An O atom (bonded to 4 In at 2.07 to 2.39 Å) in amorphous In-Ga-O with In:Ga = 2:1 (melt-quench model no. 8, without defects) was studied in r²SCAN (remark: such values missed their lab check; a learned potential made the glass), where its quadrupole coupling C_Q of ¹⁷O equals 1.00 MHz and its field-gradient asymmetry η equals 0.58. Within PBE0-D3(BJ)/SMD//B3LYP-D4, B–O hydrolysis assisted by H₃PO₄(aq) in borosilicate glass modeled as the B(OH)F–OSi(OH)₃ cluster (plus 3 explicit H2O, etchant conc. 1 M, proceeding associatively) (remark: this method missed its lab check) is found to have a Gibbs energy of the third transition state relative to the separated reactants (H transfer, 25 °C) of 23.9 kJ/mol and a Gibbs energy of the third intermediate relative to the separated reactants (adduct, 25 °C) of 18.8 kJ/mol. Within r²SCAN+rVV10//rev-vdW-DF2, the reaction (CH3)2NNH2* → CH3N(CH2)NH2* + H* on Mo(110) precovered with 2.9 (CH3)3CN per nm² (1.75 nm² cell) (remark: the same calculation in rev-vdW-DF2 missed its lab check on clean surfaces' barriers; any barrier to entering the layer is left out) is found to have an energy of the transition state relative to the gas-phase reactant of -0.27 eV. A surface Al atom (bonded to 5 O, and to O of the adsorbate; 0.2 Å below the adsorbate-free surface's top heavy atom; Al-O 1.80 to 2.09 Å, Al-adsorbate O 1.85 Å) beside reacted acetylacetone (enol) (split into C5H7O2 (on Al) and H (on O)) on clean (11̄02)-oriented α-Al₂O₃ surface (surface coverage 0.82 nm⁻²) was studied in HSE06 ΔSCF on r²SCAN+rVV10 geometries (remark: other products may be lower), where its core-level Al 2p3/2 binding-energy shift (relative to the substrate's own line) equals -0.06 eV. Within LDA on PBEsol geometries, palladium atoms randomly occupying iridium lattice sites in cubic Ir in No. 225 (concentration of 12.0 per 100 host sites) is found to have a density of states at the Fermi level of 0.99 states/(eV atom). Within RPBE on rescaled rev-vdW-DF2 geometries, Sc substituting for one Cu atom at a depth of 2.5 Å in Cu(110) (remark: the same calculation in rev-vdW-DF2 missed its lab check on pure metals) is found to have a substitution energy (Sc taken from solid Sc, Cu returned to solid Cu) of -0.41 eV and a segregation energy (from the like site 3.7 Å deep, negative if this site is favored) of -0.28 eV. Within r²SCAN ΔSCF, Mg on Al's site next to N on O's site in rhombohedral LaAlO3 in R-3c (charge +2, atom: Al with 4 O at 1.72 to 1.96 Å and 1 N at 1.84 Å, 1.8 Å from the defect) (remark: such values missed their lab check, which had only other elements) is found to have a core-level Al 2p binding-energy shift (relative to the perfect crystal) of 0.18 eV, an initial-state part of the Al 2p shift (relative to the perfect crystal) of 0.20 eV and a final-state (screening) part of the Al 2p shift (relative to the perfect crystal) of -0.02 eV. O interstitial near the SiO₂/Si₃N₄ interface (distance to interface 2 = 1.4 Å, in a-Si₃N₄, CN(Si) = 2 at q = +2, CN(Si) = 2 at q = -2) was studied in HSE (remark: one site in one model; includes a wider rearrangement of the stack; the defect moves or rebonds away from this site; not converged with the cell's size; its depth differs with its charge; this method missed its lab check), where its effective correlation energy U (charge +1) equals 0.59 eV.